First-principles data

interface of Na0.5K0.5TaO3 with SrTiO3 on a (001) SrTiO3 substrate by a dielectric-dependent hybrid+SOC (remark: this method failed a lab check: barrier for electrons) => electron barrier from the first layer into the second -0.105 eV
MgI2(01-11) [P-3m1]/NaYS2(10-14) [R-3m] heterojunction, coincidence cell 2 by r2SCAN+rVV10 with HSE06 band edges => valence offset (film less substrate) 0.183 eV, conduction offset (film less substrate) 1.14 eV
vertical W0.5Mo0.5Se2/ZrNCl heterostructure of monolayers by r2SCAN+rVV10 => binding energy 14.4 meV/Å², spacing 3.47 Å, interface dipole 0.139 eV
I4/mcm Ta5Si3(101) on Pm-3m ScAl3(111) by r2SCAN+rVV10 => work of separation 3.09 J/m², shortest distance across 2.62 Å, contact potential -0.124 eV
film of AuSn4(001) [Ccce] on C(111) [Fd-3m] by r2SCAN+rVV10 with HSE06 band edges (remark: this method failed a lab check: a barrier's change between two metals on one substrate) => electron barrier 4.35 eV, hole barrier 0.957 eV
film of HoMg(100) [Pm-3m] on AlGaN2(100) [Pmc2_1] [wurtzite (11-20)] by r2SCAN+rVV10 with HSE06 band edges (remark: this method failed a lab check: a barrier's change between two metals on one substrate; 4f levels left out) => electron barrier 2.14 eV, hole barrier 2.24 eV
SiC(110) [F-43m]/Ba2BiSbO6(11-20) [R-3] heterojunction, coincidence cell 2 by r2SCAN+rVV10 with HSE06 band edges => valence offset (film less substrate) 0.0605 eV, conduction offset (film less substrate) -0.417 eV
Si(111) [Fd-3m] deposited on TiO2(110) [P4_2/mnm] by r2SCAN+rVV10 => shortest distance across 1.69 Å
GeS(100) [Pnma]/LaOS(110) [Cmce] heterojunction by r2SCAN+rVV10 with HSE06 band edges => valence offset (film less substrate) -0.496 eV, conduction offset (film less substrate) -1.32 eV
HfZrC (#74) by r2SCAN meta-GGA => bulk modulus 142 GPa
P-4m2 InGaSb2(100) [zincblende (110)] on Pnma LaYO3(001) by r2SCAN+rVV10 => work of separation 1.29 J/m², shortest distance across 1.92 Å, interface dipole 1.62 eV
β-Al0.5Ga1.5O3/β-Al0.5In0.25Ga1.25O3 on β-Ga2O3(−201) by a dielectric-dependent hybrid+SOC => electron barrier from the first layer into the second -0.0614 eV, calculated first layer's gap 5.41 eV, calculated second layer's gap 5.18 eV
DyAlCO (#186) by r2SCAN meta-GGA (remark: 4f moments left out) => magnetic moment 0.00 μB/atom
Nb3Mo5 (#229) by r2SCAN meta-GGA => magnetic moment 0.00 μB/atom
Rh(001) on a CeO2(110) substrate by r2SCAN+rVV10 with HSE06 band edges => electron barrier 1.04 eV
Pnma MoO3(100) on F-43m CdS(100) by r2SCAN+rVV10 with HSE06 band edges => valence offset (film less substrate) -1.89 eV, conduction offset (film less substrate) -0.796 eV